Simulation summary

Within transition-state theory on rev-vdW-DF2//r2SCAN+rVV10, the reaction RuO2(OH)(μ-O)* + H2 → (RuO2(OH)(μ-O)·H2)* (with its H-H bond parted) on methylated amorphous SiO2 (a model of SiOCH), with 2.8 Si-CH3 and 1.4 OH per nm², carrying the product of C-H* + RuO4 → C-(RuO4·H)* (1.45 nm² cell, gas at 10 Pa) (remark: not checked against measurements; a higher saddle may lie on the way; a spin crossing wasn't calculated; one patch of a glass that a learned potential made; the path was followed in a higher electronic state; the slab may have a lower form; with estimated vibrations) is found to have a log10 of the site-normalised net rate (s⁻¹) at 150 °C, parallel reactions not considered of -12.9, a log10 of the site-normalised net rate (s⁻¹) at 250 °C, parallel reactions not considered of -9.9, a log10 of the site-normalised net rate (s⁻¹) at 350 °C, parallel reactions not considered of -7.9 and a log10 of the site-normalised net rate (s⁻¹) at 450 °C, parallel reactions not considered of -6.5.